DFT-LDA gives gamma-Y2Si2O7 in P21/c a calculated lowest direct band-gap energy E_dir of 4.862 eV.

r²SCAN predicts that EuCo2P2 in I4/mmm (remark: doubtful: it relaxed to a cell whose proportions differ from the given one's by over 8%) has a magnetic moment of 1.6 μB per atom.

TM gives Os2N in P63/mmc an average volume per atom of 11 Å^3/atom.

DD-r2SCANH predicts that Si2C3 in I-4m2 has a calculated energy gap of 2.4 eV.